[hybrid DFT (HSE06)] wurtzite AlN (space group P6_3mc), technetium replacing aluminum, charge +2, spin 1, about C3v symmetry, nucleus: Al with 4 N at 1.86 to 1.97 Å, 3.07 Å from the atom with the most spin, mean of 3 alike (remark: the isotropic part lacks core polarization): isotropic hyperfine parameter a for ²⁷Al = 11.8 MHz, axial part b of the aluminum-27 hyperfine interaction (A∥ = A_iso + 2b) = 1.49 MHz
[hybrid DFT (HSE06)] corundum (Al2O3), vanadium replacing aluminum, charge +1, spin 1/2, about C1 symmetry, nucleus: Al with 6 O at 1.83 to 2.00 Å, 2.83 Å from the atom with the most spin (remark: the isotropic part lacks core polarization): isotropic hyperfine parameter a for ²⁷Al = 13.3 MHz, axial part b of the aluminum-27 hyperfine interaction (A∥ = A_iso + 2b) = 1.16 MHz